At the AM05 level, FeRuPt4 (space group Cmmm) (remark: doubtful: it includes the strain energy of another functional's geometry) shows an energy of mixing from RuPt2 and FePt2 in the I4/mmm structure of 9.798 meV/atom.